DFT results

ordered W0.5Mo0.5S2 (space group No. 12), 2D sheet, 1 layer thick by PBE+D3(BJ) => mean distance to the closest neighbouring atom 2.405 Å, vertical distance between the top and bottom atoms 3.143 Å, a-axis lattice constant 3.156 Å, unit-cell parameter b 5.468 Å
Ba1 La1 O6 Ru1 Sr1 (space group No. 146) by r2SCAN meta-GGA => computed band-gap energy 1.35 eV
Si3CGe2 (space group P3m1), Sb substituting for Ge (site 1 of 2), 1 in 8 by DFT (PBEsol) => a-axis lattice constant 3.668 Å, lattice parameter c 9.106 Å, avg. dopant–NN distance (4 neighbors) 2.505 Å, relative variation of the volume per atom 2.392 %
C1 Ge1 Si2 (space group No. 156), (11-20) slab, 5.2 Å thick film by PET-OMAD-S (machine-learned potential) => surface energy per unit area 0.83 J/m²